Compound & System & Method & Remark & Result \\
\hline
bare TiN(100) surface & reaction RuO4 → RuO3* + O* at a full inhibitor layer of butylamine (bound by BuNH2 → C4H10N* + ½ H2; 5.6 per nm²), 1.78 nm² slab cell, gas phase at 10 Pa & transition-state theory on optB88-vdW//r²SCAN+rVV10 & not checked against measurements; an unconfirmed saddle; other bonds change too; the inhibitors move aside, over an unknown barrier; with estimated vibrations & log10 of net reaction events per site per second at 150 °C, disregarding competing reactions 4.3; log10 of net reaction events per site per second at 250 °C, disregarding competing reactions 4.3; log10 of net reaction events per site per second at 350 °C, disregarding competing reactions 4.2 \\
a-Si$_3$N$_4$ surface bearing 4.3 NH$_2$ groups and 4.3 NH groups per nm² & reaction Mo(CO)6 → Mo(CO)5* + CO at a full inhibitor layer of acetylacetone (enol) (bound by Hacac + NH2* → C5H7O2* + NH3; 3.4 per nm²), less one molecule per cell,, 1.16 nm² slab cell, gas phase at 10 Pa & transition-state theory on r²SCAN+rVV10 & not checked against measurements; from a constrained structure, not a true saddle; its edge-sharing tetrahedra may be unusually reactive; one patch of a glass that a learned potential made; the slab has a lower form; with estimated vibrations & log10 of net reaction events per site per second at 150 °C, disregarding competing reactions -16.8; log10 of net reaction events per site per second at 250 °C, disregarding competing reactions -13.7; log10 of net reaction events per site per second at 350 °C, disregarding competing reactions -11.5 \\
amorphous TiO$_2$ with 4.1 OH/nm² & reaction O-H* + Hf(NMe2)4 → O-Hf(NMe2)3* + HNMe2 (Hf(NMe2)4 = tetrakis(dimethylamido)hafnium) at a full inhibitor layer of butanethiol (bound by BuSH + OH* → C4H9S* + H2O; 2.7 per nm²), less one molecule per cell,, 1.46 nm² slab cell, gas phase at 10 Pa & transition-state theory on HSE06-D3(BJ)//r²SCAN+rVV10 & not checked against measurements; from a constrained structure, not a true saddle; one patch of a glass that a learned potential made; the true top may be higher; with estimated vibrations & log10 of net reaction events per site per second at 150 °C, disregarding competing reactions 4.1; log10 of net reaction events per site per second at 250 °C, disregarding competing reactions 4.1; log10 of net reaction events per site per second at 350 °C, disregarding competing reactions 4.0 \\
clean W(110) & reaction Hf(NMe2)4 → C8H23HfN4* + H* (by C-H scission; Hf(NMe2)4 = tetrakis(dimethylamido)hafnium) at a full inhibitor layer of p-toluidine (bound by toluidine → C7H8N* + ½ H2; 2.0 per nm²), 1.48 nm² slab cell, gas phase at 10 Pa & transition-state theory on optB88-vdW//r²SCAN+rVV10 & not checked against measurements; an unconfirmed saddle; assumes that the H is carried off; the inhibitors move aside, over an unknown barrier; with estimated vibrations & log10 of net reaction events per site per second at 150 °C, disregarding competing reactions -13.8; log10 of net reaction events per site per second at 250 °C, disregarding competing reactions -12.5; log10 of net reaction events per site per second at 350 °C, disregarding competing reactions -11.6 \\
methylated amorphous SiO2 (a model of SiOCH), with 2.8 Si-CH3 and 1.4 OH per nm² & reaction O-H* + CoCp2 → O-Co(C5H5)* + CpH (CoCp2 = bis(cyclopentadienyl)cobalt) at a full inhibitor layer of acetic acid (bound by AcOH + OH* → C2H3O2* + H2O; 0.7 per nm²), 1.45 nm² cell, gas at 10 Pa & transition-state theory on optB88-vdW//r²SCAN+rVV10 & not checked against measurements; from a constrained structure, not a true saddle; one patch of a glass that a learned potential made; the slab may have a lower form; the true top may be higher; with estimated vibrations & log10 of net reaction events per site per second at 150 °C, disregarding competing reactions -10.8; log10 of net reaction events per site per second at 250 °C, disregarding competing reactions -8.7; log10 of net reaction events per site per second at 350 °C, disregarding competing reactions -7.3 \\
AlN(0001), with NH2 on three in four of the top Al atoms and NH3 on the rest & reaction N-H* + Hf(MeCp)2Me2 → N-Hf(MeCp)Me2* + MeCpH (Hf(MeCp)2Me2 = dimethylbis(methylcyclopentadienyl)hafnium), 1.00 nm² cell, gas at 10 Pa & transition-state theory on optB88-vdW//r²SCAN+rVV10 & r2SCAN+rVV10 missed its lab check on sticking probabilities; a higher saddle may lie on the way; a lower path may exist; crowded by its periodic images; the polar slab has an unscreened field; with estimated vibrations & log10 of net reaction events per site per second at 150 °C, disregarding competing reactions -21.0; log10 of net reaction events per site per second at 250 °C, disregarding competing reactions -17.4; log10 of net reaction events per site per second at 350 °C, disregarding competing reactions -15.0; log10 of net reaction events per site per second at 450 °C, disregarding competing reactions -13.1 \\
Cu2O(100) with 5.6 bridging OH per nm² (a model of copper's native oxide) & reaction Hf(NMe2)4 → Hf(NMe2)3* + NMe2* (Hf(NMe2)4 = tetrakis(dimethylamido)hafnium) at a full inhibitor layer of ethanol (bound by EtOH + OH* → C2H5O* + H2O; 5.6 per nm²), less one molecule per cell,, 1.43 nm² cell, gas at 10 Pa & transition-state theory on rev-vdW-DF2//r²SCAN+rVV10 & not checked against measurements; an unconfirmed saddle; other bonds change too; the product can fall back, so it assumes a further step that takes 1 s; with estimated vibrations & log10 of net reaction events per site per second at 150 °C, disregarding competing reactions -29.8; log10 of net reaction events per site per second at 250 °C, disregarding competing reactions -27.8; log10 of net reaction events per site per second at 350 °C, disregarding competing reactions -26.5 \\
hydroxylated ZrO$_2$(-111) in the monoclinic phase, with 4.5 bridging OH/nm² & reaction O-[C5H13O2Si]* + Ru(EtCp)2 → O-Ru(EtCp)* + [C5H13O2Si]EtCp* (Ru(EtCp)2 = bis(ethylcyclopentadienyl)ruthenium) at a full inhibitor layer of trimethoxy(propyl)silane (bound by Si(nPr)(OMe)3 + H* → SiC5H13O2* + CH4O; 2.3 per nm²), less one molecule per cell,, 1.33 nm² slab cell, gas phase at 10 Pa & transition-state theory on ωB97M-V//r²SCAN+rVV10 & not checked against measurements; the product can fall back, so it assumes a further step that takes 1 s; with estimated vibrations & log10 of net reaction events per site per second at 150 °C, disregarding competing reactions -49.3; log10 of net reaction events per site per second at 250 °C, disregarding competing reactions -41.8; log10 of net reaction events per site per second at 350 °C, disregarding competing reactions -37.5 \\